RbNp2Br11 (Ibam), 237Np Mössbauer spectrum
functional: DFT-r2SCAN
Np Mössbauer isomer shift with respect to NpAl$_{2}$: -17 mm/s

K2NpSnCl8 (P2/m), 237Np Mössbauer spectrum
functional: DFT-r2SCAN
Np Mössbauer isomer shift with respect to NpAl$_{2}$: -4 mm/s

Rb$_{2}$BiNpSe$_{4}$ (No. 10), 237Np Mössbauer parameters
functional: r2SCAN+rVV10
Np Mössbauer isomer shift with respect to NpAl$_{2}$: 24 mm/s

LiBiNpS4 (#74), 237Np Mössbauer parameters
functional: r2SCAN+rVV10
Np Mössbauer isomer shift with respect to NpAl$_{2}$: -5 mm/s